| formula | symmetry | case | functional | result |
|---|---|---|---|---|
| yttrium scandium gallium garnet (YSGG) | - | (1 1 0) face | r2SCAN | surface energy γ 1.91 J/m2 |
| w-aluminum nitride | - | neutral nitrogen vacancy, under nitrogen-rich conditions | r2SCANh | ΔE_f 6.77 eV |
| Al3Cu2La | P6/mmm, No. 191 | - | r2SCAN | ΔH_f -0.48 eV atom⁻¹ |
| SnSrGeO5 | P-1, No. 2 | - | r2SCAN+rVV10 | mass density 5.59 g cm⁻³; energy above the lowest-energy combination of other phases -24 meV per atom; energy of cohesion 5.33 eV atom⁻¹ |